Compound, Symmetry, Theory, Density [g/cm³], States at Fermi level [per eV per atom]
MgRh6Ir, "Fm-3m, no. 225", PBEsol, 12.63, 0.97